Simulation summary

interstitial F atom beneath the ScSi(010) surface with Sc termination, axes c < a < b, the most weakly bound atom of an adsorbed layer of 10.3 F atoms/nm² (6 per cell), with the others left on the surface, most stable site 2.15 to 4.3 Å deep by r2SCAN+rVV10 on rescaled rev-vdW-DF2 geometries (remark: the same calculation in rev-vdW-DF2 missed its lab check on pure metals) → relative energy vs. surface F 1.07 eV
interstitial F atom beneath the Al3Ti(110) surface with Al termination, fluorine overlayer of 5.7 atoms/nm² (4 per cell), most loosely bound atom at its most stable interstitial site 2.15–5 Å deep, others left adsorbed by RPBE on rescaled rev-vdW-DF2 geometries (remark: the same calculation in rev-vdW-DF2 missed its lab check on pure metals) → relative energy vs. surface F 2.50 eV